Computed values

Q: What does HSE06 on r2SCAN geometries give for a Ga atom (bonded to 4 O; 2.75 Å from the defect) at interstitial H (charge -1; as H on metal; nearest metals Zn at 1.8 Å, In at 2.0 Å, In at 2.4 Å, Ga at 2.7 Å and Ga at 2.7 Å) in InGaZnO4 quenched into the amorphous state at 3 K ps⁻¹ (remark: such values missed their lab check; a learned potential made the glass; usually not the lowest form at this charge)?
A: The quadrupole coupling C_Q of ⁷¹Ga is 19.6 MHz.